We ran LAK ΔSCF on r2SCAN geometries on a Ga atom (neighbours O at 1.83, 1.89 and 1.90 Å; H at 1.55 Å; nearest metal Zn at 3.06 Å; 1.55 Å from the defect) at interstitial H (charge -1; as H on metal; nearest metals Ga at 1.6 Å, In at 2.9 Å, Zn at 2.9 Å, In at 3.1 Å and Zn at 3.1 Å) in low-density non-crystalline InGaZnO4 (mass density 4.75 g/cm³) (remark: not checked against measurements; a learned potential made the glass; the structure isn't a minimum in HSE06; usually not the lowest form at this charge; includes a lasting rearrangement of the glass; without the cell's charged background, about 0.2 eV higher per unit of positive charge) and found that its XPS chemical shift ΔEb of the Ga 2p level relative to its mean in the defect-free film is -0.22 eV.